HSE06 predicts that zirconium-site beryllium in monoclinic ZrO2 (space group P2_1/c) (charge -1, spin 1/2, about C1 symmetry, nucleus: Zr with 7 O at 2.03 to 2.38 Å, 2.12 Å from the atom with the most spin) (remark: this charge is never the stable one) has a CQ(⁹¹Zr) of -35.2 MHz, a ηQ of 0.52, a local spin population from Voronoi analysis of -0.017 electrons, a l = 0 projected spin population in the atom's PAW sphere of -0.004 electrons and an atomic d spin population ρd (PAW sphere) of -0.013 electrons.
PBEsol on HSE06 geometries gives a pair made of zirconium-site yttrium and zirconium-site aluminum in HfZrO4 (space group Pc) (polar orthorhombic phase, Hf and Zr in alternate (001) planes, charge -1, spin 1/2, about C1 symmetry, nucleus: Zr with 7 O at 2.06 to 2.25 Å, 3.6 Å from the atom with the most spin) (remark: this charge is never the stable one) a CQ(⁹¹Zr) of -16.1 MHz and a local spin population from Voronoi analysis of 0.000 electrons.
PBEsol on HSE06 geometries gives N on O's site next to P on Si's site in ZrSiO4 (space group I41/amd) (charge +1, spin 1/2, about Cs symmetry, nucleus: Zr with 7 O at 2.09 to 2.30 Å and 1 N at 2.26 Å, 2.26 Å from the atom with the most spin) a CQ(⁹¹Zr) of -19.7 MHz and a local spin population from Voronoi analysis of -0.006 electrons.
HSE06 gives O on N's site next to Zr on Al's site in wurtzite AlN (space group P63mc) (charge +1, spin 1/2, about Cs symmetry, nucleus: Zr with 4 N at 2.04 to 2.69 Å and 1 O at 2.20 Å, part of the defect and with the most spin) (remark: not checked against measurements) a CQ(⁹¹Zr) of 17.4 MHz and a ηQ of 0.77.
DD-PBE0 on HSE06 geometries predicts that Sc on Hf's site next to Zr on Hf's site in HfO2 (space group Pca21) (charge 0, spin 1/2, about C1 symmetry, nucleus: Zr with 7 O at 2.02 to 2.29 Å, part of the defect, 3.73 Å from the atom with the most spin) (remark: the electron may be partly the host's own) has a CQ(⁹¹Zr) of 20.8 MHz and a local spin population from Voronoi analysis of -0.001 electrons.